TASK on r²SCAN+rVV10 geometries run on a shorted capacitor of wurtzite Al0.67Sc0.33N (0001) between Mo(110) electrodes, 8 cation planes thick, ordered alloy with zigzag chains of the rarer cation, bcc Mo strained to fit the film, abrupt single-domain model, with Al in place of all the outermost cations at its top interface, at the top electrode (remark: the same calculation in r2SCAN+rVV10 missed its lab check; includes any change in the interface's bonding) finished: ΔΦB for electrons (P away from electrode − P toward electrode) = -0.37 eV
PBEsol with a finer k-mesh on r²SCAN+rVV10 geometries run on hexagonal wurtzite ZnO(0001) slab between the C-terminated (111) surfaces of two TiC electrodes shorted together, single-domain slab with 8 cation planes, TiC in the NaCl structure strained to fit it, atomically abrupt interfaces (remark: the same calculation in r2SCAN+rVV10 missed its lab check; the electrode is strained by up to 5.7%; an electrode reconstructed; sensitive to the k-mesh; a band edge is near the Fermi level in r2SCAN+rVV10, so carriers may spill into the film; includes any change in the interface's bonding) finished: ΔΦB for electrons (P away from electrode − P toward electrode) = -1.04 eV
LDA on r²SCAN+rVV10 geometries run on short-circuited VN(110)/Hf₀.₅Zr₀.₅O₂(001)/VN(110) capacitor with a ferroelectric Pca2_1 film, 8 cation planes thick, ordered alloy, rock-salt VN strained to fit the film, single domain, polarization counted from cubic fluorite (remark: the same calculation in r2SCAN+rVV10 missed its lab check; the electrode is strained by up to 6.4%; an electrode reconstructed; an interface reacted; includes any change in the interface's bonding) finished: ΔΦB for electrons (P away from electrode − P toward electrode) = 0.11 eV
TASK on r²SCAN+rVV10 geometries run on w-AlN(0001) capacitor (Pt(111) electrodes, shorted, V = 0), 8 cation planes thick, fcc Pt strained to fit the film, abrupt single-domain model, with 2/3 N added for each outermost cation at its top interface, at the bottom electrode (remark: the same calculation in r2SCAN+rVV10 missed its lab check; an electrode reconstructed; includes any change in the interface's bonding) finished: ΔΦB for electrons (P away from electrode − P toward electrode) = -0.01 eV
PBEsol on r²SCAN+rVV10 geometries run on zero-bias junction of FE Hf₀.₅Zr₀.₅O₂(001) (Pca2_1) with Ta-terminated TaN(111) on both sides, 8 cation planes thick, ordered alloy, rock-salt TaN strained to fit the film, abrupt single-domain model, polarization counted from cubic fluorite, with 1/2 O removed for each outermost cation at its top interface, at the top electrode (remark: the same calculation in r2SCAN+rVV10 missed its lab check; an electrode reconstructed; includes any change in the interface's bonding) finished: ΔΦB for electrons (P away from electrode − P toward electrode) = 0.59 eV
r²SCAN+rVV10 run on wurtzite AlN(0001) sandwiched between short-circuited Ru(0001) electrodes, 8 cation planes thick, hcp Ru strained to fit the film, abrupt single-domain model, with 2/3 N added for each outermost cation at its top interface, at the bottom electrode (remark: this method missed its lab check; includes any change in the interface's bonding) finished: ΔΦB for electrons (P away from electrode − P toward electrode) = -0.03 eV, effective electrode screening length (λ_eff) = -0.001 Å
RPBE on r²SCAN+rVV10 geometries run on zero-bias junction of FE Hf₀.₅Zr₀.₅O₂(001) (Pca2_1) with Ti-terminated TiN(111) on both sides, 8 cation planes thick, ordered alloy, rock-salt TiN strained to fit the film, abrupt single-domain model, polarization counted from cubic fluorite, with Ru in place of the metal of the electrode's first plane at its top interface, at the bottom electrode (remark: the same calculation in r2SCAN+rVV10 missed its lab check; includes any change in the interface's bonding) finished: ΔΦB for electrons (P away from electrode − P toward electrode) = 0.70 eV
PBEsol with a finer k-mesh on r²SCAN+rVV10 geometries run on w-Al₀.₆₇Sc₀.₃₃N(0001) capacitor (Pt(111) electrodes, shorted, V = 0), 8 cation planes thick, ordered alloy with zigzag chains of the rarer cation, fcc Pt strained to fit the film, abrupt single-domain model, with Al in place of the metal of the electrode's first plane at its top interface, at the bottom electrode (remark: the same calculation in r2SCAN+rVV10 missed its lab check; an electrode reconstructed; includes any change in the interface's bonding) finished: ΔΦB for electrons (P away from electrode − P toward electrode) = -0.37 eV
PBEsol with a finer k-mesh on r²SCAN+rVV10 geometries run on a shorted capacitor of polar (Pca21) ZrO2 (111) between Ru(0001) electrodes, 6 cation planes thick, hcp Ru strained to fit the film, abrupt single-domain model, polarization counted from cubic fluorite, with 1 O added for each outermost cation at its top interface, at the bottom electrode (remark: the same calculation in r2SCAN+rVV10 missed its lab check; includes any change in the interface's bonding) finished: ΔΦB for electrons (P away from electrode − P toward electrode) = -0.27 eV
PBEsol on r²SCAN+rVV10 geometries run on a shorted capacitor of polar (Pca21) Hf0.5Zr0.5O2 (001) between W(110) electrodes, 8 cation planes thick, ordered alloy, bcc W strained to fit the film, abrupt single-domain model, polarization counted from cubic fluorite, with Mo in place of all the outermost cations and 1 O added for each outermost cation at its top interface, at the bottom electrode (remark: the same calculation in r2SCAN+rVV10 missed its lab check; sensitive to spin; includes any change in the interface's bonding) finished: ΔΦB for electrons (P away from electrode − P toward electrode) = -0.43 eV
PBEsol with a finer k-mesh on r²SCAN+rVV10 geometries run on short-circuited RuAl(110)/Hf₀.₅Zr₀.₅O₂(001)/RuAl(110) capacitor with a ferroelectric Pca2_1 film, 8 cation planes thick, ordered alloy, CsCl-type RuAl strained to fit the film, abrupt single-domain model, polarization counted from cubic fluorite, with 1/2 O added for each outermost cation at its top interface, at the top electrode (remark: the same calculation in r2SCAN+rVV10 missed its lab check; includes any change in the interface's bonding) finished: ΔΦB for electrons (P away from electrode − P toward electrode) = -0.05 eV
PBEsol with a finer k-mesh on r²SCAN+rVV10 geometries run on a shorted capacitor of wurtzite Al0.67Sc0.33N (0001) between Ru(0001) electrodes, 8 cation planes thick, ordered alloy with zigzag chains of the rarer cation, hcp Ru strained to fit the film, abrupt single-domain model, with 1/3 N added for each outermost cation at its top interface, at the bottom electrode (remark: the same calculation in r2SCAN+rVV10 missed its lab check; includes any change in the interface's bonding) finished: ΔΦB for electrons (P away from electrode − P toward electrode) = -0.25 eV
PBEsol on r²SCAN+rVV10 geometries run on MFM capacitor at 0 V (ferroelectric: Pca21 Hf₀.₅Zr₀.₅O₂ (001), both electrodes: Cu (001)), ferroelectric: ordered alloy, 8 cation layers, single domain, electrodes: FCC Cu strained to the ferroelectric, interfaces: abrupt, polarization reference: cubic fluorite (remark: the same calculation in r2SCAN+rVV10 missed its lab check; includes any change in the interface's bonding) finished: ΔΦB for electrons (P away from electrode − P toward electrode) = -0.33 eV
PBEsol on r²SCAN+rVV10 geometries run on TiB₂(0001)/w-Ga₀.₆₇Sc₀.₃₃N(0001)/TiB₂(0001) junction in short circuit with B termination of both electrodes, N = 8 cation planes, zigzag-chain ordering of the minority cation, TiB₂ (AlB₂ type) strained to the film, monodomain (remark: the same calculation in r2SCAN+rVV10 missed its lab check; the electrode is strained by up to 5.3%; an electrode reconstructed; an interface reacted; includes any change in the interface's bonding) finished: ΔΦB for electrons (P away from electrode − P toward electrode) = -0.86 eV
LDA on r²SCAN+rVV10 geometries run on slab of Pca2_1 HfO₂(001) in contact on both sides with the Ni face of short-circuited NiSi₂(001) electrodes, 8-cation-plane slab, NiSi₂ in the fluorite structure epitaxially strained to the slab, atomically abrupt contacts, no domain walls, zero of polarization at cubic fluorite (remark: the same calculation in r2SCAN+rVV10 missed its lab check; the electrode is strained by up to 6.7%; includes any change in the interface's bonding) finished: ΔΦB for electrons (P away from electrode − P toward electrode) = -0.50 eV
r²SCAN+rVV10 run on a shorted capacitor of wurtzite Al0.67Sc0.33N (0001) between Pd(001) electrodes, 8 cation planes thick, ordered alloy with zigzag chains of the rarer cation, fcc Pd strained to fit the film, abrupt single-domain model (remark: this method missed its lab check; the electrode is strained by up to 6.7%; an electrode reconstructed; includes any change in the interface's bonding) finished: ΔΦB for electrons (P away from electrode − P toward electrode) = 0.55 eV, effective electrode screening length (λ_eff) = 0.024 Å